Σ27(552) boundary in molybdenum / HSE06 (VASP, on a learned potential's structure, coarse mesh) / boundary energy 2.541 J/m²
phosphorus interstitial at site 2 (3 Ti and 5 Si neighbours) in an amorphous Ti₀.₅₀Si₀.₅₀ contact layer on silicon (sample 23) / a tunnelling model on HSE06+SOC / log10 of the contact resistivity in Ω cm² -8.86
substitutional B on Si site 2 of plane 2, with 4 Si nearest neighbors, in sample 3 of an amorphous Ni₀.₅₀Si₀.₅₀ contact to Si / r²SCAN (our DFT code, on VASP's structure) / segregation energy from the bulk -0.12 eV / shift of the electron barrier 0.302 eV
Se_Si defect coordinated to 3 Ge and 1 Si at site 1 in plane 3 of Si₀.₅Ge₀.₅/a-Ti₀.₃₃(Si,Ge)0.67 junction sample 4 / HSE06+SOC / segregation energy from the bulk -1.41 eV / shift of the electron barrier -0.649 eV